r2SCAN run on oxygen vacancy (V_O) in amorphous indium gallium oxide with In:Ga = 3:1, independent structural model 6 with 180 atoms (remark: a learned potential made the glass; not checked against measurements; the RPA puts such levels lower in energy) finished: Ec − E(+2/0), lowest-energy site for each charge state = -0.50 eV